Calculated properties

Within r2SCAN meta-GGA, an O atom (bonded to 2 In and 1 Ga; 3.63 Å from the defect) at an O vacancy holding two H (charge 0; as two H on metals; the missing O was bonded to 2 In and 2 Ga; nearest metals Ga at 1.8 Å, In at 2.1 Å, Ga at 2.4 Å, In at 2.5 Å and In at 3.6 Å) in amorphous InGaZnO4 (cooled at 270 K/ps) (remark: not checked against measurements; a learned potential made the glass; with the core hole its sign may differ) is found to have an initial-state O 1s binding energy relative to the average for oxygen in the defect-free film of -0.05 eV and an initial-state O 1s core-level binding energy shift relative to the same atom in the defect-free structure of 0.05 eV.